| formula | space group | functional | result |
|---|---|---|---|
| AuZnGe | F-43m | r2SCAN meta-GGA | redness minus yellowness (a* − b*) 16 |
| trigonal InSiHS | P-3m1 | evGW0 from r2SCAN | smallest direct gap from eigenvalue self-consistent GW0 1.94 eV |